DFT results

## NdSbTe (P4/nmm)
r2SCAN+rVV10 results
crystal density: 7.34 g/cm3
energy above the convex hull of competing phases: -109 meV/atom
electronic density of states at the Fermi level N(E_F): 0.19 per eV per atom

## MgGaO(BO3) (Pnma)
r2SCAN results
crystal density: 4.27 g/cm3
energy above the convex hull of competing phases: -3 meV/atom
crystal binding energy relative to isolated atoms: 5.74 eV atom⁻¹

## CdGa4As4S (R3m)
r2SCAN results
crystal density: 5.17 g/cm3
energy above the convex hull of competing phases: 7 meV/atom
crystal binding energy relative to isolated atoms: 3.20 eV atom⁻¹

## cubic BiNi2O4 (Fd-3m, No. 227)
r2SCAN results
crystal density: 7.76 g/cm3
energy above the convex hull of competing phases: 87 meV/atom
crystal binding energy relative to isolated atoms: 4.38 eV atom⁻¹
electronic density of states at the Fermi level N(E_F): 0.31 per eV per atom

## monoclinic Fe3Si2O8 (P21/c, No. 14)
r2SCAN results
crystal density: 4.14 g/cm3
energy above the convex hull of competing phases: 88 meV/atom
crystal binding energy relative to isolated atoms: 5.73 eV atom⁻¹
expt.: density 4.09 g/cm³ (laihunite)

## hexagonal ScCo3Ge2 (P63/mmc, No. 194), spin-paired calculation
r2SCAN results
crystal density: 7.81 g/cm3
crystal binding energy relative to isolated atoms: 4.64 eV atom⁻¹
electronic density of states at the Fermi level N(E_F): 0.473 per eV per atom

## BaPd4Sn2 (I4/mcm)
r2SCAN results
crystal density: 9.04 g/cm3
energy above the convex hull of competing phases: -4 meV/atom
crystal binding energy relative to isolated atoms: 4.21 eV atom⁻¹
electronic density of states at the Fermi level N(E_F): 0.42 per eV per atom

## orthorhombic BaCuScS3 (Cmcm, No. 63)
r2SCAN results
crystal density: 4.42 g/cm3
energy above the convex hull of competing phases: -67 meV/atom
crystal binding energy relative to isolated atoms: 5.02 eV atom⁻¹

## monoclinic PbLu2Te4 (P2/m, No. 10)
r2SCAN+rVV10 results
crystal density: 7.43 g/cm3
energy above the convex hull of competing phases: 37 meV/atom
crystal binding energy relative to isolated atoms: 4.40 eV atom⁻¹

## Ag2Te2S (C2/m)
r2SCAN+rVV10 results
crystal density: 6.25 g/cm3
energy above the convex hull of competing phases: 72 meV/atom
crystal binding energy relative to isolated atoms: 2.88 eV atom⁻¹
electronic density of states at the Fermi level N(E_F): 0.38 per eV per atom

## orthorhombic Sc2HfN3 (Immm, No. 71)
r2SCAN results
crystal density: 7.54 g/cm3
energy above the convex hull of competing phases: -3 meV/atom
crystal binding energy relative to isolated atoms: 6.98 eV atom⁻¹
electronic density of states at the Fermi level N(E_F): 0.18 per eV per atom

## antiperovskite Cr3GaN (Pm-3m, No. 221)
PBEsol results
crystal density: 7.40 g/cm3
energy above the convex hull of competing phases: 14 meV/atom
electronic density of states at the Fermi level N(E_F): 1.02 per eV per atom

## orthorhombic Ce2Pt8P (Amm2, No. 38)
r2SCAN results
crystal density: 15.38 g/cm3
energy above the convex hull of competing phases: -48 meV/atom
crystal binding energy relative to isolated atoms: 6.15 eV atom⁻¹
electronic density of states at the Fermi level N(E_F): 0.68 per eV per atom

## tetragonal LaCuOSe (P4/nmm, No. 129)
r2SCAN results
crystal density: 6.81 g/cm3
energy above the convex hull of competing phases: -41 meV/atom
crystal binding energy relative to isolated atoms: 5.52 eV atom⁻¹

## trigonal BaMgO2 (P3121, No. 152)
r2SCAN results
crystal density: 4.74 g/cm3
energy above the convex hull of competing phases: 55 meV/atom
crystal binding energy relative to isolated atoms: 5.17 eV atom⁻¹

## hexagonal Ti3Pb (P63/mmc, No. 194)
r2SCAN results
crystal density: 7.66 g/cm3
energy above the convex hull of competing phases: -8 meV/atom
crystal binding energy relative to isolated atoms: 4.36 eV atom⁻¹
electronic density of states at the Fermi level N(E_F): 0.74 per eV per atom

## orthorhombic BaGe2O5 (Cmce, No. 64)
r2SCAN results
crystal density: 6.13 g/cm3
energy above the convex hull of competing phases: 29 meV/atom
crystal binding energy relative to isolated atoms: 5.24 eV atom⁻¹

## cubic TiNbRe2 (Fm-3m, No. 225)
r2SCAN results
crystal density: 13.65 g/cm3
energy above the convex hull of competing phases: -13 meV/atom
crystal binding energy relative to isolated atoms: 6.99 eV atom⁻¹
electronic density of states at the Fermi level N(E_F): 0.49 per eV per atom

## monoclinic Li3RuO4 (P2/c, No. 13)
r2SCAN results
crystal density: 4.35 g/cm3
energy above the convex hull of competing phases: -23 meV/atom
crystal binding energy relative to isolated atoms: 4.61 eV atom⁻¹

## orthorhombic perovskite CaCrO3
r2SCAN results
crystal density: 4.45 g/cm3
energy above the convex hull of competing phases: 33 meV/atom
crystal binding energy relative to isolated atoms: 5.50 eV atom⁻¹

## orthorhombic PrLuO3 (Pnma, No. 62)
r2SCAN results
crystal density: 8.37 g/cm3
energy above the convex hull of competing phases: -2 meV/atom

## monoclinic Sc3Se4 (C2/m, No. 12)
r2SCAN+rVV10 results
crystal density: 4.77 g/cm3
energy above the convex hull of competing phases: 52 meV/atom
crystal binding energy relative to isolated atoms: 5.28 eV atom⁻¹
electronic density of states at the Fermi level N(E_F): 0.23 per eV per atom

## tetragonal Ag2ZnGeTe4 (I-4, No. 82)
r2SCAN+rVV10 results
crystal density: 5.99 g/cm3
energy above the convex hull of competing phases: -1 meV/atom
crystal binding energy relative to isolated atoms: 2.94 eV atom⁻¹

## tetragonal Fe7Co (P4/mmm, No. 123)
r2SCAN+rVV10 results
crystal density: 8.18 g/cm3
energy above the convex hull of competing phases: 6 meV/atom
crystal binding energy relative to isolated atoms: 4.99 eV atom⁻¹
electronic density of states at the Fermi level N(E_F): 0.59 per eV per atom

## hexagonal Zr5Sn3B (P63/mcm, No. 193)
r2SCAN results
crystal density: 7.40 g/cm3
energy above the convex hull of competing phases: -33 meV/atom
crystal binding energy relative to isolated atoms: 5.65 eV atom⁻¹
electronic density of states at the Fermi level N(E_F): 0.54 per eV per atom

## orthorhombic SiP
r2SCAN+rVV10 results
crystal density: 2.36 g/cm3
energy above the convex hull of competing phases: -43 meV/atom
crystal binding energy relative to isolated atoms: 4.35 eV atom⁻¹
expt.: density 2.4 g/cm³ (powder)

## triclinic Ni9O10 (P-1, No. 2)
r2SCAN+U results
crystal density: 6.39 g/cm3
energy above the convex hull of competing phases: 42 meV/atom

## trigonal BaPbTeO6 (P312, No. 149)
r2SCAN results
crystal density: 6.29 g/cm3
energy above the convex hull of competing phases: -27 meV/atom
crystal binding energy relative to isolated atoms: 4.33 eV atom⁻¹

## orthorhombic Sc3AlSi2 (Immm, No. 71)
r2SCAN results
crystal density: 3.22 g/cm3
energy above the convex hull of competing phases: 41 meV/atom
crystal binding energy relative to isolated atoms: 4.89 eV atom⁻¹
electronic density of states at the Fermi level N(E_F): 0.55 per eV per atom

## Zr5CuSb3 (P63/mcm)
r2SCAN results
crystal density: 7.86 g/cm3
energy above the convex hull of competing phases: -60 meV/atom
crystal binding energy relative to isolated atoms: 5.22 eV atom⁻¹
electronic density of states at the Fermi level N(E_F): 0.48 per eV per atom

## monoclinic Ge3WO6 (C2/c, No. 15)
r2SCAN+rVV10 results
crystal density: 5.43 g/cm3
energy above the convex hull of competing phases: 154 meV/atom
crystal binding energy relative to isolated atoms: 5.41 eV atom⁻¹

## cubic La6FeSn2 (Fm-3m, No. 225)
r2SCAN results
crystal density: 6.73 g/cm3
energy above the convex hull of competing phases: 30 meV/atom
crystal binding energy relative to isolated atoms: 4.33 eV atom⁻¹
electronic density of states at the Fermi level N(E_F): 0.66 per eV per atom